DFT results

AM05 predicts that Mg2Ir3Ga (space group R-3m, No. 166) (remark: doubtful: it includes the strain energy of another functional's geometry) has an enthalpy of formation of -0.3 eV per atom.

r2SCAN+D3(BJ) gives Sb4TeSe3Cl4 (space group P3m1, No. 156) (in the unit cell of Sb4TeSe3Br4) an electron band mass of 0.28 m0.

SevenNet-l3i5+D3(BJ) (machine-learned potential) gives Sr2PdH4 (space group I4/mmm, No. 139) an average volume per atom of 14 Å³/atom.

DD-PBE0 gives C4Br6 (space group C2/m, No. 12) a calculated E_g (direct) of 6.098 eV.